{"formula": "V₄MoC₄", "sg": "I4/m", "xc": "PBEsol+DMFT", "largest lasting moment of a d shell in the paramagnet [μB]": 0.103, "largest instantaneous moment of a d shell [μB]": 1.737, "mass enhancement of the quasiparticles": 1.162}